With DFT-r2SCAN, we obtain for BeP2N4 (R-3) a volume of 9 Å³/atom.

With r²SCAN+U, we obtain for SrCr(PO4)2 (C2/m) a volume of 12 Å³/atom.

Calculations on La3AlS6 (Cmc21) with r²SCAN+rVV10 yield a volume of 26 Å³/atom.

With DFT-r2SCAN, we obtain for Ba6Ru2ON6 (R-3) a volume of 22 Å³/atom.